First-principles data

Calculations on Na2InAlSe3S (space group P1) with r2SCAN meta-GGA yield an orientationally averaged effective hole mass (harmonic average) of 0.687 m₀, a highest Gamma-point phonon wavenumber of the calculated cell of 424.9 cm⁻¹ and a ΔH_mix relative to Na₂InAlSe₄ (I4̄) and Na₂InAlS₄ (I4̄) of 1.043 meV/atom.

Calculations on AlPTe₃Se (space group P1) with r2SCAN+rVV10 yield an orientationally averaged effective hole mass (harmonic average) of 0.550 m₀.

Calculations on Ag₂AlBO₄ (space group I4̄) with vdW-DF3-opt2 (remark: doubtful) yield an orientationally averaged effective hole mass (harmonic average) of 2.813 m₀.

Calculations on Li₂CdSiSe₂Te₂ (space group Fmm2) with GGA-PBEsol (remark: doubtful) yield an orientationally averaged effective hole mass (harmonic average) of 0.667 m₀.

Calculations on HfZrRh₂As₂ (space group P4̄m2) with r2SCAN+rVV10 yield an orientationally averaged effective hole mass (harmonic average) of 0.303 m₀.

With PBEsol+D3(BJ), we obtain for CsRb₃TeSe (space group I2₁2₁2₁) an orientationally averaged effective hole mass (harmonic average) of 1.779 m₀ and a ΔH_mix relative to CsRb₃Te₂ (P4̄m2) and CsRb₃Se₂ (P4̄m2) of 4.814 meV/atom.

With r2SCAN meta-GGA, we obtain for CsKLi2Te2 (space group P4mm) an orientationally averaged effective hole mass (harmonic average) of 0.813 m₀.

Calculations on BaSrC₂O₆ (space group Pm) with GGA-PBEsol yield an orientationally averaged effective hole mass (harmonic average) of 2.246 m₀, a Hill-averaged shear modulus GH of 23.18 GPa, a modulus of elasticity (Hill average) of 61.21 GPa, a highest Gamma-point phonon wavenumber of the calculated cell of 1441 cm⁻¹, a ΔH_mix relative to BaCO₃ (P21/m) and SrCO₃ (P21/m) of 8.865 meV/atom and a νH of 0.320.

Calculations on ZrSn₂S₂Se₄ (space group P3m1) with rVV10 yield an orientationally averaged effective hole mass (harmonic average) of 0.827 m₀, a Hill-averaged shear modulus GH of 18.77 GPa, a modulus of elasticity (Hill average) of 47.81 GPa, a C11 of 104.5 GPa and a C12 of 28.17 GPa.

With r2SCAN meta-GGA, we obtain for Rb₂YScS₄ (space group P3̄m1) an orientationally averaged effective hole mass (harmonic average) of 0.680 m₀.

Calculations on ZnIn₃PTe₂Se₂ (space group P1) with r2SCAN+rVV10+SOC yield an orientationally averaged effective hole mass (harmonic average) of 0.213 m₀.

With GGA-PBEsol, we obtain for Mg5O2Te3 (space group I-4m2) an orientationally averaged effective hole mass (harmonic average) of 0.526 m₀, a Hill-averaged shear modulus GH of 11.34 GPa, a modulus of elasticity (Hill average) of 31.91 GPa, a C11 of 92.44 GPa and a C12 of 45.24 GPa.

Calculations on PbSi₅C₆ (space group Pmm2) with r2SCAN meta-GGA yield an orientationally averaged effective hole mass (harmonic average) of 0.692 m₀, a Hill-averaged shear modulus GH of 167.5 GPa, a modulus of elasticity (Hill average) of 393.0 GPa, a νH of 0.173 and a polycrystalline longitudinal elastic wave velocity vl of 9.118 km s⁻¹.

Calculations on YTeF (space group P6₃mc) with GGA-PBEsol yield an orientationally averaged effective hole mass (harmonic average) of 0.593 m₀, a Hill-averaged shear modulus GH of 20.91 GPa, a modulus of elasticity (Hill average) of 56.40 GPa, a C11 of 97.08 GPa and a C12 of 45.88 GPa.

With r2SCAN meta-GGA, we obtain for SnC₂N₄ (space group Pn3̄m) (remark: doubtful) an orientationally averaged effective hole mass (harmonic average) of 1.923 m₀.

Calculations on Rb₄AuCl₃ (space group Pm3̄m) with DFT-LDA yield an orientationally averaged effective hole mass (harmonic average) of 1.149 m₀.